crystal; symmetry; system; method; result
orthorhombic Ba2SiO4; Pnma; at 8 GPa; HSE06@PBE; computed lowest direct bandgap 6.853 eV
ZrVSi; P4/nmm, tetragonal; under +3% shear between [001] and [100]; DFT (LDA); "electronic density of states near the Fermi level (within about 0.2 eV) 0.486 states/eV per atom; total energy per atom referenced to zero strain 4.802 meV per atom; shear stress component 3.290 GPa"